Simulation summary

Formula; Symmetry; Case; Method; Remark; Result
Al7BN8; #8; point defect Ru_B, ordered alloy; DD-RSH-CAM; -; "distance from the Ru atom to its nearest neighbour, N (charge 0) 2.03 Å; displacement of the Ru atom from the lattice site (charge 0) 0.30 Å; distance from the Ru atom to its nearest neighbour, N (charge -1) 2.14 Å; displacement of the Ru atom from the lattice site (charge -1) 0.31 Å; distance from the Ru atom to its nearest neighbour, N (charge -2) 2.25 Å; displacement of the Ru atom from the lattice site (charge -2) 0.12 Å"
GaAl7N8; #8; point defect Ru_i, ordered alloy; r²SCAN; this charge state isn't settled; distance from the Ru atom to its nearest neighbour, N (charge 0) 2.05 Å